First-principles data

## GaN, complex of a substitutional germanium impurity at the gallium site and a vacant gallium site (GeGa–VGa), charge +1, spin 3/2, about C1 symmetry, nucleus: Ga with 4 N at 1.93 to 1.94 Å, 3.89 Å from the atom with the most spin, mean of 3 alike
PBEsol on HSE06 geometries results
remark: the ground state is unsure; the isotropic part lacks core polarization
⁶⁹Ga isotropic hyperfine coupling: -29.3 MHz
⁶⁹Ga anisotropic hyperfine parameter b (A∥ = a + 2b): -0.64 MHz